Computed values

HSE06 on r2SCAN geometries run on amorphous In-Ga oxide (In:Ga = 1:5), O atom (bonded to 1 In and 2 Ga; 2.61 Å from the defect) at an O vacancy holding one H (charge +1; as H on metal; the missing O was bonded to 1 In and 2 Ga; nearest metals Ga at 1.7 Å, Ga at 1.8 Å, In at 2.6 Å, Ga at 3.3 Å and In at 3.7 Å) (remark: such values missed their lab check; a learned potential made the glass) finished: ¹⁷O C_Q = 6.41 MHz
r2SCAN + defect scattering theory run on HfSi2 (Cmcm), interstitial O next to a vacancy of Hf (remark: not checked against measurements; another form may be the real one; another form has nearly the same energy) finished: orientationally averaged specific residual resistivity (dilute limit) = 78.7 μΩ cm per at.%, Δρ0,a/c in the dilute limit = 58.2 μΩ cm per at.%, b-axis residual resistivity per atomic percent in the dilute limit = 132 μΩ cm per at.%, Δρ0,c per at.% in the dilute limit = 46.3 μΩ cm per at.%
ωB97M-V/SMD//B3LYP-D4 run on the aqueous cleavage of the Si-Ge bond of SiH2(GeH3)-GeH3 (a cluster model of SiGe) by OH⁻, 6 further explicit waters, etchant at 1 mol/L, associative path (remark: this method missed its lab check) finished: electronic energy of the reactant complex relative to the isolated reactants = -19.9 kJ/mol, TS1 electronic energy relative to the free reactants (Si-O bond forms) = -2.9 kJ/mol, electronic energy of INT1 (adduct) relative to the isolated reactants = -31.5 kJ/mol, ΔE_elec of the Si–Ge bond-breaking transition state TS2 vs. separated reactants = -5.0 kJ/mol, electronic energy of the second intermediate (bond cleaved, new group on the central atom) relative to the separated reactants = -44.4 kJ/mol, relative electronic energy of TS3 (H transfer, separated reactants set to zero) = -22.9 kJ/mol
r2SCAN ΔSCF on r2SCAN+rVV10 geometries run on β-Si₃N₄(0001) carrying 6.0 F nm⁻² and 6.0 NH nm⁻², C atom (in C4H10AlO; bonded to 3 H and Al) of reacted AlMe2(OiPr) (split into C4H10AlFO (with F from the slab, on F) and CH3 (on Si)), coverage 0.67 × 10¹⁴ cm⁻² (remark: not checked against measurements; other products may be lower) finished: initial-state part of the C 1s shift (relative to C bonded to 3 H and Al in gaseous AlMe2(OiPr)) = -0.02 eV
BEEF-vdW on rescaled rev-vdW-DF2 geometries run on Zr in place of one Mo atom in the top plane of the Mo(100) surface (remark: the same calculation in rev-vdW-DF2 missed its lab check on pure metals) finished: substitution energy of Zr for Mo relative to bulk Zr and bulk Mo = -1.23 eV, E_segr from a like site at 4.6 Å depth to this site (negative if exothermic) = -1.40 eV
PBEsol on HSE06 geometries run on beta-Ga₂O₃, Ge–Be defect pair (Ge_{Ga}–Be_{Ga}), charge +1, spin 1/2, on the Ga site with 4 O at a mean 1.84 Å and the Ga site with 4 O at a mean 1.84 Å, about C1 symmetry, nucleus: O with 1 Be at 1.90 Å and 2 Ga at 2.09 to 2.12 Å, with the most spin finished: isotropic ¹⁷O hyperfine constant A_iso = -26.7 MHz, axial component of the ¹⁷O hyperfine tensor, (A∥ − A_iso)/2 = -95.8 MHz, ¹⁷O NQCC = -8.47 MHz, N↑ − N↓ in the atom's Voronoi cell = 0.662 electrons
PBEsol ΔSCF on r2SCAN+rVV10 geometries run on unfunctionalized (101̄0) face of ZnO in the wurtzite structure, surface Zn atom (bonded to 3 O, and to N of the adsorbate; 0.1 Å above the adsorbate-free surface's top heavy atom; one of 2 alike) beside the adsorbed product of the step SiH2(NEt2)2 → SiH2(NEt2)* + NEt2*, coverage 0.75 × 10¹⁴ cm⁻² (remark: its lab check passed, but had no case like this; its calibration, in a metal, may not carry over; the product may have lower forms) finished: Zn 2p3/2 binding energy (referenced to the vacuum level of the adsorbate-free surface, calibrated to one measured line) = 1026.03 eV
ωB97X-D3(BJ) run on intermediate formed when Sc(CH₃)₂Br undergoes gas-phase ligand exchange with Al(CH₃)₃ to yield Sc(CH₃)₃ and Al(CH₃)₂Br, singlet spin state, old bonds retained alongside the new finished: r_Sc–Br (bond cleaved in the reaction) = 2.58 Å, MBO of the Sc–Br bond that breaks in the reaction = 0.63, r_Al–C (bond cleaved in the reaction) = 2.08 Å, MBO of the Al–C bond that breaks in the reaction = 0.68, Sc–C separation for the bond created by the reaction = 2.29 Å, Mayer bond order (MBO) of the Sc–C bond created during the reaction = 0.52